r2SCAN gives a (011)-oriented Sc5SbSe4 surface in Immm, #71 a specific surface energy of 0.66 J/m².

r2SCAN+rVV10 predicts that MgHf(BO3)2 in R-3 has a net spin moment of 0.00 Bohr magnetons per atom.

r2SCAN gives Zr2NbC2 in C2/m, #12 a heat of formation of -0.82 eV per atom.

r2SCAN predicts that Pu2Ni2In in P4/mbm, #127 has a maximum magnetic moment on an individual atom of 4.63 Bohr magnetons, a spontaneous magnetization of 0.00 T, an absolute spin polarisation at the Fermi level of 0.00 % and a FM stabilisation energy against the most favourable competing order of -34 meV per magnetic atom.

r2SCAN gives MnPt5Sn in P4/mmm, #123 a net spin moment of 0.62 Bohr magnetons per atom.

r2SCAN+rVV10 gives Ba4O3 in R-3m, #166 a heat of formation of -2.38 eV per atom.

r2SCAN predicts that defect chalcopyrite mercury selenogallate has a shear modulus G of 21 GPa and a Young's modulus of 53 GPa.

r2SCAN predicts that Ni2ScSbO6 in R3, #146 has a net spin moment of 0.00 Bohr magnetons per atom.